Computed values

compound & space group & case & functional & remark & result \\
\hline
wurtzite gallium(III) nitride & - & In$_\text{Ga}$-V$_\text{Ga}$ pair, net spin moment: 2 μB for charge +1, 3 μB for charge 0 & r²SCAN & the same atoms are lower as another defect; may be a broken-symmetry spin state; the spin is unsure; such barriers missed their lab check, and real ones can be far lower & hole capture barrier E$_{b}$ (classical, CCD, initial charge state q = 0) 0.06 eV; Marcus hole-capture barrier, q = 0 0.06 eV \\
β-Ga2O3 & C2/m & Al on Ga's site next to a vacancy of O, on the O site with 3 Ga neighbours at a mean 1.91 Å and the Ga site with 6 O neighbours at a mean 2.00 Å, net spin 0 μB at charge +2 and 1 μB at charge +1, in a metastable form at charge +2 & r²SCAN & one charge is never the lowest (negative U); the pair isn't bound at some charges; one vibration describes it poorly; the host also self-traps holes; such barriers missed their lab check, and real ones can be far lower & hole capture barrier E$_{b}$ (classical, CCD, initial charge state q = +1) 0.07 eV \\